{"formula": "lithium hexafluoroplumbate", "sg": "R3, No. 146", "case": "neutral native Li interstitial (Liᵢ), 36 atoms/cell", "xc": "TASK", "cell spin magnetic moment [μB]": 1, "highest spin magnetic moment among all atomic sites [μB]": 0.360}
{"formula": "ordered Hf₀.₅Ti₀.₅N(001) slab", "sg": "I4₁/amd, No. 141", "case": "slab thickness = 8.7 Å", "xc": "r2SCAN+rVV10", "E_vac − EF [eV]": 2.23}
{"formula": "ordered GaSe₀.₇₅S₀.₂₅", "sg": "Cm, No. 8", "case": "sheet, 2-layer-thick film", "xc": "r2SCAN+D3(BJ)", "remark": "doubtful", "electron affinity (EA) [eV]": 3.77}
{"formula": "SrAlNbO₅", "sg": "C2/c, No. 15", "case": "Ti-for-Nb substitution (TiNb), 1 of 4 replaced", "xc": "r2SCAN", "ΔE_sub [eV]": 1.86}
{"formula": "ZnGaBi(110) slab", "sg": "F4̄3m, No. 216", "case": "slab thickness = 9.3 Å", "xc": "PBEsol", "mean nearest-neighbour distance [Å]": 2.732, "extent of the slab's atomic coordinates along the surface normal [Å]": 7.637, "smallest interatomic separation [Å]": 2.562}
{"formula": "AuO", "sg": "C2/c, No. 15", "case": "neutral vacancy on the O sublattice (VO), 32-atom cell, O-rich growth conditions", "xc": "MACE-MPA-0 (machine-learned potential)", "formation energy E_f [eV]": 1.49}
{"formula": "ordered Sn₀.₅Si₃.₅C", "sg": "Cm, No. 8", "case": "neutral vacancy on the Si sublattice (VSi) (site 7 of 7), 30 atoms/cell", "xc": "r2SCAN", "mean radial displacement of the defect's first coordination shell (positive outward) [Å]": -0.426, "maximum host-atom displacement Δr_max [Å]": 0.570}
{"formula": "Cu₂ZnSiS₂Te₂", "sg": "Fmm2, No. 42", "xc": "r2SCAN", "a-axis length [Å]": 7.857, "cell length b [Å]": 8.048, "c lattice constant [Å]": 11.15, "calculated density [g/cm^3]": 5.085, "mean nearest-neighbour distance [Å]": 2.332, "average bond length from Si to its 4 closest atoms [Å]": 2.347}